| Compound | Symmetry | Method | Mean Bader atomic volume of beryllium [Å3] | Mean Bader atomic volume of cobalt [Å3] | Mean Bader atomic volume of silicon [Å3] | Mean Bader atomic volume of oxygen [Å3] |
|---|---|---|---|---|---|---|
| BeCoSi2O6 | Ibam | r²SCAN+U | 1.4 | 12.4 | 2.8 | 17.3 |